First-principles data

[PBEsol+DMFT] hexagonal Ni7Sn [No. 187], on the lattice of Ni7Ge: largest paramagnetic-state d-shell local moment at long times = 0.276 Bohr magnetons, highest instantaneous on-site magnetic moment of the d electrons = 1.036 Bohr magnetons, quasi-particle mass in units of the bare band mass = 1.885
[r²SCAN] rhombohedral Be2MgS5Zn2 [No. 160], -1% biaxial strain in the (10-10) plane: directionally averaged hole effective mass (harmonic mean) = 0.592 m_0, strain energy = 1.837 meV per atom, average of the two in-plane principal stresses (tension taken as positive) = -1.576 GPa